DFT results

At the revTPSS level, SrHgAs (P-6m2, No. 187) shows a formation energy of -0.62 eV per atom.